First-principles data

| compound | space group | system | functional | remark | result |
|---|---|---|---|---|---|
| Sc2Ni6B | Fm-3m | (111) surface, 8.6 Å film | PBEsol+DMFT | - | largest persistent d-electron local moment in the paramagnet 0.039 μ_B; max. instantaneous d moment 1.008 μ_B; ratio of the quasiparticle effective mass to the band mass 1.245 |
| CrCoB | Fmmm, No. 69 | (110) surface, t_film = 5.3 Å | PBEsol+DMFT | - | largest persistent d-electron local moment in the paramagnet 3.189 μ_B; max. instantaneous d moment 3.541 μ_B |
| Sc₂Ti₂Sn₂N | I4/mmm, No. 139 | (001) surface, t_film = 7.4 Å | PBEsol+DMFT | - | largest persistent d-electron local moment in the paramagnet 0.302 μ_B; max. instantaneous d moment 1.611 μ_B; ratio of the quasiparticle effective mass to the band mass 1.232 |
| Mn₈InCo₁₅Si₈ | F-43m, No. 216 | - | PBEsol+DMFT | - | largest persistent d-electron local moment in the paramagnet 3.334 μ_B; max. instantaneous d moment 3.528 μ_B |
| chalcopyrite magnesium silicon arsenide | - | Ru_Mg center, site fraction 1/10 | PBEsol+DMFT | - | largest persistent d-electron local moment in the paramagnet 1.316 μ_B; max. instantaneous d moment 1.797 μ_B |
| L12 Fe₃Ga | Pm-3m, No. 221 | Pt_Fe center, dopant: Pt, 16.7% | PBEsol+DMFT | - | largest persistent d-electron local moment in the paramagnet 2.059 μ_B; max. instantaneous d moment 2.472 μ_B |
| manganese gallium oxide (MnGa₂O₄) | C2/m, No. 12 | (110) surface, t_film = 8.6 Å | PBEsol+DMFT | not the ground state | largest persistent d-electron local moment in the paramagnet 4.834 μ_B; max. instantaneous d moment 4.851 μ_B |
| La₃MnGaS₇ | P6₃, No. 173 | - | PBEsol+DMFT | not the ground state | largest persistent d-electron local moment in the paramagnet 4.696 μ_B; max. instantaneous d moment 4.728 μ_B |
| NiCu4 | - | (110) film, about 8 Å thick ({210} on the underlying cubic axes), with Ir for the outermost Cu | PBEsol+DMFT | - | largest persistent d-electron local moment in the paramagnet 0.387 μ_B; max. instantaneous d moment 1.028 μ_B; ratio of the quasiparticle effective mass to the band mass 1.420 |
| CsVSSe2 | P-1 | - | PBEsol+DMFT | - | largest persistent d-electron local moment in the paramagnet 0.738 μ_B; max. instantaneous d moment 1.882 μ_B; ratio of the quasiparticle effective mass to the band mass 2.024 |
| Hf₂Ni₂Zn₃ | C2/m, No. 12 | (100) surface, t_film = 4.1 Å | PBEsol+DMFT | - | largest persistent d-electron local moment in the paramagnet 0.049 μ_B; max. instantaneous d moment 0.980 μ_B; ratio of the quasiparticle effective mass to the band mass 1.083 |
| Li₂PdBr₆ | P-31m, No. 162 | 2D slab, thickness 1 layer | PBEsol+DMFT | - | largest persistent d-electron local moment in the paramagnet 0.000 μ_B; max. instantaneous d moment 1.005 μ_B |